- HfZrO4 in Pc, F on O's site next to La on Zr's site, polar orthorhombic phase, Hf and Zr in alternate (001) planes, charge 0, on the O site with 2 Zr at 2.04 to 2.16 Å and 1 Hf at 2.13 Å, atom: O with 2 Hf at 2.11 to 2.23 Å, 1 Zr at 2.17 Å and 1 La at 2.39 Å, 2.4 Å from the defect: HSE06 ΔSCF on r²SCAN geometries (remark: such values missed their lab check) O 1s BE shift referenced to the same crystallographic site in the pristine host -0.32 eV, ΔEB(O 1s) relative to the perfect-crystal O site average -0.09 eV
- beta-Si3N4, Ti_Si-P_Si complex, charge -2, C1 symmetry, local vibrational mode: the only one found about its light atoms, mostly of atoms other than the defect's P, in a phonon gap: PBEsol at r²SCAN's lattice (remark: its lab check passed, but had no case like this) ν_harm 787 cm⁻¹
- amorphous multicomponent oxide with In, Ga and Zn cations in a mole ratio of 1:3:2, Ga atom (bonded to 4 O; 3.90 Å from the defect) at an O vacancy holding two H (charge +2; as one H on metal and a hydroxyl; the missing O was bonded to 1 Ga and 3 Zn; nearest metals Zn at 1.8 Å, Zn at 1.9 Å, Ga at 2.2 Å, Zn at 2.9 Å and Ga at 3.3 Å): DFT-r2SCAN (remark: such values missed their lab check; a learned potential made the glass) ⁷¹Ga quadrupole coupling constant (C_Q) 12.7 MHz, electric-field-gradient (EFG) asymmetry η 0.46
- amorphous indium-gallium oxide (1:5 In:Ga), O atom (bonded to 3 Ga; 3.62 Å from the defect) at interstitial H (charge +1; as a hydroxyl; nearest metals Ga at 2.3 Å, In at 2.4 Å, Ga at 2.5 Å, In at 2.7 Å and Ga at 2.8 Å): DFT-r2SCAN (remark: not checked against measurements; a learned potential made the glass; without the cell's charged background, about 0.2 eV higher per unit of positive charge; with the core hole its sign may differ) initial-state ΔBE(O 1s) vs. the O mean in the defect-free film 0.11 eV, O 1s binding energy shift in the initial-state approximation, relative to the same atom without the defect 0.23 eV
- hydroxylated monoclinic HfO2(-111) surface (2.3 terminal OH/nm², 2.3 bridging OH/nm²), surface O atom (bonded to H and 3 Hf; donating an H bond to Cl; 1.2 Å below the adsorbate-free surface's top heavy atom) beside reacted WCl6 (split into Cl5W (on Hf and O) and Cl (on Hf)), at a coverage of 0.76/nm²: r²SCAN on r²SCAN+rVV10 geometries (remark: other products may be lower) ground-state Bader charge of O -1.36 e, final-state partial charge on O from Bader analysis, including the charge of the core hole -0.89 e
- substitutionally Al-doped Σ5 (310)[001] symmetric tilt GB in fcc Cu, coverage of 1 Al per 0.20 nm² of grain boundary, loaded in tension perpendicular to the boundary at 0 K without Poisson contraction, 40-site bicrystal supercell with a smallest lateral dimension of 3.6 Å and boundaries separated by 12 Å, strain referenced to the pristine bicrystal's length: DFT-r2SCAN (remark: not fully relaxed) distance from the center of the largest void to the nearest nucleus at 21% strain 2.6 Å, maximum transverse slip between neighbouring atoms at 21% strain 1.0 Å
- β-ZrF4(-111) surface, top Zr atom (originally bonded to 6 F) carrying 2 NMe2 (the surface has 2 F fewer), surface area of 1.80 nm² per cell: r²SCAN+rVV10 (remark: a state may be metastable) q_Bader(Zr) 2.68 e, sum of the Bader charges of the ligands -0.93 e, Δz(Zr), outward positive 0.10 Å, minimum Zr-surface bond length 2.00 Å, CN of Zr to the surface (remaining bonds, excluding ligands) 4
- aqueous Zn(OH)(H2O)2-OIn(OH)2(H2O), before any attack on the bond shown by the dash: ωB97M-V/SMD//B3LYP-D4 Zn-O Wiberg bond order (bond to the leaving group) 0.16, net atomic charge of the zinc centre from intrinsic atomic orbitals 1.56 e, IAO-derived partial atomic charge on the O being displaced -1.03 e, HOMO eigenvalue -10.295 eV, LUMO energy (may be a diffuse state) 0.027 eV